DFT results

Compound, Symmetry, Functional, Largest screened d-shell local moment in the paramagnetic phase [Bohr magnetons], Largest instantaneous d-shell magnetic moment [Bohr magnetons]
MoMnP2, No. 194, PBEsol+DMFT, 1.265, 2.219